DFT results

At the HSE06 level, a (110) slab of Mg3ZnAl [C2/m] (t_film = 4.2 Å) (remark: doubtful) shows a density of electronic states g(E) within roughly 0.2 eV on either side of the Fermi level of 0.545 states/eV per atom.

At the PBEsol level, a (11-20) slab of VSnO2 [R-3m] (t_film = 9.1 Å) (remark: doubtful: the cells may be in different spin or electronic states, so their differences needn't come from the stated change) shows a density of electronic states g(E) within roughly 0.2 eV on either side of the Fermi level of 0.538 states/eV per atom, a near-EF spin polarization of 52.51 % and a largest local magnetic moment (spin contribution) of 1.371 μB.

At the r²SCAN level, the (101) surface of YPdBi2 [P4/nmm] (8.2 Å film) shows a density of electronic states g(E) within roughly 0.2 eV on either side of the Fermi level of 0.612 states/eV per atom.

At the HSE06+D3(BJ) level, a 2D slab of PdBr3 [C2/m] (3L) (remark: doubtful: the cells may differ in a second way, such as a distortion that only some of them made, so their differences needn't come from the stated change) shows a density of electronic states g(E) within roughly 0.2 eV on either side of the Fermi level of 0.530 states/eV per atom.

According to PBEsol, a (110) slab of Zr5In3 [Fmmm] (t_film = 10.2 Å) has a density of electronic states g(E) within roughly 0.2 eV on either side of the Fermi level of 1.266 states/eV per atom.

At the PBEsol level, a (001) slab of SbP5 [P2_1/m] (t_film = 10.8 Å) shows a density of electronic states g(E) within roughly 0.2 eV on either side of the Fermi level of 0.104 states/eV per atom.

At the PBEsol level, the (001) surface of CuTiGe [I4/mmm] (13.0 Å film) shows a density of electronic states g(E) within roughly 0.2 eV on either side of the Fermi level of 0.536 states/eV per atom.

According to vdW-DF2, a (110) slab of Y3Zn2Si4 [C2/m] (t_film = 11.3 Å) has a density of electronic states g(E) within roughly 0.2 eV on either side of the Fermi level of 0.471 states/eV per atom.